First-principles data

Task: estimate the DFT-r2SCAN result for the complex formed by the hydrogen interstitial and zirconium incorporated on the aluminum sublattice in aluminum nitride (charge 0) (remark: such values missed their lab check, which had only other elements).
Answer: Al 2p binding energy shift relative to defect-free bulk in the initial-state approximation (single atom 5.3 Å from the defect centre) 0.27 eV